First-principles data

According to HSE06, a gallium–sodium defect pair (Ga_Mg–Na_Mg) in MgO (magnesium oxide) (charge -1, spin 1/2, about C2v symmetry, nucleus: Mg with 6 O at 2.05 to 2.11 Å, 4.24 Å from the atom with the most spin, mean of 2 alike) (remark: this charge is never the stable one; the isotropic part lacks core polarization) has a principal ²⁵Mg hyperfine value (smallest in size) of -6.78 MHz, a principal ²⁵Mg hyperfine value (middle in size) of -6.78 MHz and a principal ²⁵Mg hyperfine value (largest in size) of -7.73 MHz.